{"compound": "oxidation of the Ge–Si bond in the SiGe cluster model GeF3-SiH3 by HO2⁻ in water", "system": "3 further explicit waters, etchant at 1 mol/L, multistep oxidation", "method": "LC-ωPBE-D3(BJ)/SMD//B3LYP-D4", "remark": "this method missed its lab check; the change with temperature is unreliable; ωB97M-V's barriers for Ge and SiGe are far above those from measured etch rates", "log10 of the reaction rate per bond in 1/s from the Eyring equation at 80 °C with 1 M etchant": -0.4}
{"compound": "Si–Si bond-breaking reaction between OH⁻ and SiH2(OH)-Si(GeH3)3, a cluster model for SiGe, in water", "system": "3 further explicit waters, etchant at 1 mol/L, associative path", "method": "r²SCAN-D4/SMD//B3LYP-D4", "remark": "this method missed its lab check; the change with temperature is unreliable", "log10 of the reaction rate per bond in 1/s from the Eyring equation at 80 °C with 1 M etchant": 4.9}
{"compound": "water attack on Si(OH)3-Cl with Si–Cl bond rupture in aqueous media", "system": "3 further explicit waters, in pure water, associative path", "method": "DLPNO-CCSD(T)/CBS//B3LYP-D4 plus ωB97M-V/SMD solvation", "remark": "this method missed its lab check; the change with temperature is unreliable", "lg(k/s⁻¹) per bond from Eyring theory in pure H2O at 80 °C": 5.0, "lg(k/s⁻¹) per bond from Eyring theory in pure H2O at 160 °C": 4.9}
{"compound": "Si-N bond-breaking reaction in wet etching of silicon nitride by aqueous F⁻ (cluster model Si(NH2)2F-NHSiH3)", "system": "3 further explicit waters, etchant at 1 mol/L, associative path", "method": "PBE0-D3(BJ)/SMD//B3LYP-D4", "remark": "this method missed its lab check; the change with temperature is unreliable; ωB97M-V's Si-N barriers are far below those from measured etch rates", "log10 of the reaction rate per bond in 1/s from the Eyring equation at 80 °C with 1 M etchant": 0.2}
{"compound": "aqueous cleavage of the Si-C bond of Si(OH)3-C2H5 (a cluster model of a low-k film, as made or after a plasma) by water", "system": "3 further explicit waters, in pure water, dissociative path", "method": "r²SCAN-D4/SMD//B3LYP-D4", "remark": "this method missed its lab check; the change with temperature is unreliable", "lg(k/s⁻¹) per bond from Eyring theory in pure H2O at 80 °C": -14.9, "lg(k/s⁻¹) per bond from Eyring theory in pure H2O at 160 °C": -11.4}
{"compound": "aqueous cleavage of the Si-C bond of Si(OH)3-C2H5 (a cluster model of a low-k film, as made or after a plasma) by OH⁻", "system": "3 further explicit waters, etchant at 1 mol/L, associative path", "method": "r²SCAN-D4/SMD//B3LYP-D4", "remark": "this method missed its lab check; the change with temperature is unreliable", "log10 of the reaction rate per bond in 1/s from the Eyring equation at 80 °C with 1 M etchant": -7.5}
{"compound": "the aqueous cleavage of the Si-N bond of Si(NH2)3-NH2 (a cluster model of silicon nitride) by water (helped by HF)", "system": "3 further explicit waters, etchant at 1 mol/L, associative path", "method": "DLPNO-CCSD(T)/CBS//B3LYP-D4 plus ωB97M-V/SMD solvation", "remark": "this method missed its lab check; the change with temperature is unreliable; ωB97M-V's Si-N barriers are far below those from measured etch rates", "log10 of the reaction rate per bond in 1/s from the Eyring equation at 80 °C with 1 M etchant": 2.6}
{"compound": "aqueous-phase Ge–H bond breaking by the OH⁻ ion in GeH(GeH3)2-H (a molecular model of germanium)", "system": "no further explicit waters, etchant at 1 mol/L, direct path with no adduct", "method": "DLPNO-CCSD(T)/CBS//B3LYP-D4 plus ωB97M-V/SMD solvation", "remark": "this method missed its lab check; the change with temperature is unreliable; rough, as its top isn't a saddle; with so few waters the separated reactants lie too high, so the etchant seems too reactive; ωB97M-V's barriers for Ge and SiGe are far above those from measured etch rates", "log10 of the reaction rate per bond in 1/s from the Eyring equation at 80 °C with 1 M etchant": -1.1}
{"compound": "the aqueous cleavage of the B-O bond of BF2-OSi(OH)3 (a cluster model of borosilicate glass) by H3PO4", "system": "3 further explicit waters, etchant at 1 mol/L, associative path", "method": "ωB97M-V/C-PCM//B3LYP-D4", "remark": "this method missed its lab check; the change with temperature is unreliable; rough, as its top isn't a saddle", "log10 of the reaction rate per bond in 1/s from the Eyring equation at 80 °C with 1 M etchant": 1.5, "log10 of the reaction rate per bond in 1/s from the Eyring equation at 160 °C with 1 M etchant": 3.4}
{"compound": "HF-mediated Si–N bond scission in aqueous solution at a SiH-NH vertex of the Si4(NH)6 cage (silicon nitride cluster model, H on the other vertices)", "system": "3 further explicit waters, etchant at 1 mol/L, associative path", "method": "r²SCAN-D4/SMD//B3LYP-D4", "remark": "this method missed its lab check; the change with temperature is unreliable; ωB97M-V's Si-N barriers are far below those from measured etch rates", "log10 of the reaction rate per bond in 1/s from the Eyring equation at 80 °C with 1 M etchant": 8.7}
{"compound": "the aqueous cleavage of the In-O bond of In(OH)2(H2O)-OGa(OH)2(H2O) (a cluster model of an oxide of In, Ga, Zn or Sn, such as IGZO or ITO) by F⁻", "system": "3 further explicit waters, etchant at 1 mol/L, a path on which the metal first binds the new group", "method": "ωB97M-V/C-PCM//B3LYP-D4", "remark": "this method missed its lab check; the change with temperature is unreliable; the metal has fewer neighbors than in many solids, so may react far more easily than its film; the metal may hold too few waters; ωB97M-V's barriers on metals are below measured ones; forms with a further bridge, which can be much lower, were left out", "log10 of the reaction rate per bond in 1/s from the Eyring equation at 80 °C with 1 M etchant": 7.7}
{"compound": "ethylenediamine-assisted hydrolysis of the Si–O bond in the low-k organosilicate cluster model Si(OSiH3)2(CH3)–OSiH3 in aqueous solution", "system": "3 further explicit waters, etchant at 1 mol/L, associative path", "method": "PBE0-D3(BJ)/SMD//B3LYP-D4", "remark": "this method missed its lab check; the change with temperature is unreliable", "log10 of the reaction rate per bond in 1/s from the Eyring equation at 80 °C with 1 M etchant": 1.7}
{"compound": "the aqueous cleavage of the Ge-Sn bond of GeH3-SnH3 (a cluster model of GeSn) by water", "system": "3 further explicit waters, in pure water, direct path with no adduct", "method": "LC-ωPBE-D3(BJ)/SMD//B3LYP-D4", "remark": "this method missed its lab check; the change with temperature is unreliable", "lg(k/s⁻¹) per bond from Eyring theory in pure H2O at 80 °C": -10.5, "lg(k/s⁻¹) per bond from Eyring theory in pure H2O at 160 °C": -7.5}
{"compound": "rupture of the silicon–oxygen bond of the low-k organosilicate model compound Si(OSiH3)2(CH3)-OSiH3 by HCl in an aqueous medium", "system": "3 further explicit waters, etchant at 1 mol/L, its parts already together, direct path with no adduct", "method": "r²SCAN-D4/SMD//B3LYP-D4", "remark": "this method missed its lab check; the change with temperature is unreliable", "decadic logarithm of the Eyring–Polanyi rate per bond in s⁻¹ at 80 °C with the pre-formed etchant complex at 1 mol dm⁻³": -3.4}
{"compound": "Si-N hydrolysis reaction, assisted by H2PO4⁻, in aqueous etching of silicon nitride (modeled as a SiF3-NHSiH3 cluster)", "system": "3 further explicit waters, etchant at 1 mol/L, associative path", "method": "ωB97M-V/C-PCM//B3LYP-D4", "remark": "this method missed its lab check; the change with temperature is unreliable; ωB97M-V's Si-N barriers are far below those from measured etch rates", "log10 of the reaction rate per bond in 1/s from the Eyring equation at 80 °C with 1 M etchant": 6.0, "log10 of the reaction rate per bond in 1/s from the Eyring equation at 160 °C with 1 M etchant": 6.7}
{"compound": "the aqueous cleavage of the Si-Cl bond of Si(OSiH3)2(OH)-Cl (a cluster model of SiO2 with leftover Cl) by OH⁻", "system": "3 further explicit waters, etchant at 1 mol/L, direct path with no adduct", "method": "LC-ωPBE-D3(BJ)/SMD//B3LYP-D4", "remark": "this method missed its lab check; the change with temperature is unreliable", "log10 of the reaction rate per bond in 1/s from the Eyring equation at 80 °C with 1 M etchant": 4.8}